We ran r²SCAN+rVV10//rev-vdW-DF2 on crystalline Sc(hfac)3 (molecular solid, space group: P-3, formula units per primitive cell: 6, packing: hypothetical, from the Mo analog) (remark: the same calculation in rev-vdW-DF2 missed its lab check on differences between like compounds; melting and decomposition are ignored; a very soft mode may overstate the entropy and pressure) and found that its log₁₀(P_sat/Pa) at 100 °C is 0.6.